DFT results

Calculations on Mg$_2$ZnSi$_2$(001) in P2/c (13.3 Å thick layer) with PBE+D4 (remark: doubtful: it includes the strain energy of another functional's geometry) yield a surface energy σ of 0.9 J m-2.
With GGA-PBE, we obtain for ordered Hf$_{0.5}$Zr$_{0.5}$N(11$\bar{2}$0) in P$\bar{6}$m2 (6.3 Å thick layer) a surface energy σ of 2.4 J m-2.
Calculations on the (10-10) surface of wurtzite InSb in P63mc (15.7 Å film) with SevenNet-l3i5+D3(BJ) (machine-learned potential) yield a surface energy σ of 0.4 J m-2.
Calculations on the (001) surface of TiGeSi in C2/c (4.4 Å film) with GGA-PBEsol (remark: doubtful: it includes the strain energy of another functional's geometry) yield a surface energy σ of 1.8 J m-2.